Computed values

hydroxylated α-cristobalite SiO2(101) (single silanols, 4.9 OH/nm²), reaction O-AlMeCl* + NH2 → O-AlCl(CH2)* + NH3 (hydrogen abstraction by a radical; following O-H* + AlMe2Cl → O-AlMeCl* + CH4; the grafted Al is bonded to one O and one OH of the surface), 1.63 nm² cell by r²SCAN+rVV10 => N-H distance at the transition state (a bond that the reaction forms) 1.35 Å, C-H distance at the transition state (a bond that the reaction breaks) 1.27 Å, lower bound on the transition state's imaginary frequency 1244 cm-1